Simulation summary

the gas-phase ion-pair formation e⁻ + GeMe3I → GeMe2I⁺ + CH3⁻ + e⁻ was studied in PBE0-D3(BJ)//ωB97X-D3(BJ) (remark: not checked against measurements), where its minimum energy thermochemically required for the reaction at 0 K equals 10.08 eV.
the CO⁺ + RuBr(CO)2 + 2e⁻ fragmentation channel of gas-phase RuBr(CO)3 under electron impact was studied in CCSD(T)//ωB97X-D3(BJ) (remark: not checked against measurements), where its minimum energy thermochemically required for the reaction at 0 K equals 15.22 eV.
the gas-phase dissociative ionization e⁻ + GaCl2(OMe) → GaCl(OMe) + Cl⁺ + 2 e⁻ was studied in PBE0-D3(BJ)//ωB97X-D3(BJ) (remark: not checked against measurements), where its minimum energy thermochemically required for the reaction at 0 K equals 17.11 eV.
the gas-phase dissociative electron attachment e⁻ + SiH3(NHMe) → SiH2(NHMe) + H⁻ was studied in r²SCAN-D4//ωB97X-D3(BJ) (remark: not checked against measurements), where its minimum energy thermochemically required for the reaction at 0 K equals 2.92 eV.
the gas-phase dissociative electron attachment e⁻ + WCl5(OEt) → WCl5 + OEt⁻ was studied in ωB97M-V//ωB97X-D3(BJ) (remark: not checked against measurements), where its minimum energy thermochemically required for the reaction at 0 K equals 1.04 eV.
the gas-phase dissociative ionization e⁻ + SiH2Me → SiHMe + H⁺ + 2 e⁻ was studied in CCSD(T)//ωB97X-D3(BJ) (remark: not checked against measurements), where its minimum energy thermochemically required for the reaction at 0 K equals 16.46 eV.
Within ωB97M-V//ωB97X-D3(BJ), the gas-phase dissociative ionization e⁻ + BH(OMe)2 → BH(OMe) + OCH3⁺ (rearranged) + 2 e⁻ (remark: not checked against measurements) is found to have a minimum energy thermochemically required for the reaction at 0 K of 13.00 eV.
the electron-induced heterolysis Bi(NH2)2 → Bi(NH2)⁺ + NH2⁻ in the gas phase was studied in B2GP-PLYP-D3(BJ)//ωB97X-D3(BJ) (remark: not checked against measurements), where its minimum energy thermochemically required for the reaction at 0 K equals 8.57 eV.
the gas-phase ion-pair formation e⁻ + InMe2(nBu) → InMe2⁻ + nBu⁺ (rearranged) + e⁻ was studied in B2GP-PLYP-D3(BJ)//ωB97X-D3(BJ) (remark: not checked against measurements), where its minimum energy thermochemically required for the reaction at 0 K equals 8.33 eV.
Within CCSD(T)//ωB97X-D3(BJ), the gas-phase dissociative ionization e⁻ + RuCpH → RuCp + H⁺ + 2 e⁻ (remark: not checked against measurements; some of this molecule's thresholds have a large triples correction) is found to have a minimum energy thermochemically required for the reaction at 0 K of 16.90 eV.
Within r²SCAN-D4//ωB97X-D3(BJ), the gas-phase dissociative ionization e⁻ + WF6(NHMe2) → WF6 + HNMe2⁺ + 2 e⁻ (remark: not checked against measurements) is found to have a minimum energy thermochemically required for the reaction at 0 K of 8.62 eV.
Within ωB97M-V//ωB97X-D3(BJ), dissociative ionization of gaseous AsCl2(NCO) into AsCl(NCO) + Cl⁺ + 2 e⁻ by electron impact (remark: not checked against measurements) is found to have a minimum energy thermochemically required for the reaction at 0 K of 16.17 eV.
the gas-phase dissociative electron attachment e⁻ + GaCl(AsH3) → Ga(AsH3)⁻ + Cl was studied in CCSD(T)//ωB97X-D3(BJ) (remark: not checked against measurements), where its minimum energy thermochemically required for the reaction at 0 K equals 4.28 eV.
Within B2GP-PLYP-D3(BJ)//ωB97X-D3(BJ), O⁻ formation from gaseous CHF2O by electron-induced ion-pair dissociation, leaving CHF2⁺ (parent molecule: difluoromethoxy radical) (remark: not checked against measurements) is found to have a minimum energy thermochemically required for the reaction at 0 K of 11.44 eV.
Within PBE0-D3(BJ)//ωB97X-D3(BJ), Cl⁻ formation from gaseous HfF2Cl2 by electron-induced ion-pair dissociation, leaving HfF2Cl⁺ (remark: not checked against measurements) is found to have a minimum energy thermochemically required for the reaction at 0 K of 9.65 eV.
Br⁻ formation from gaseous CHBrI2 by electron-induced ion-pair dissociation, leaving CHI2⁺ was studied in ωB97M-V//ωB97X-D3(BJ) (remark: not checked against measurements), where its minimum energy thermochemically required for the reaction at 0 K equals 7.03 eV.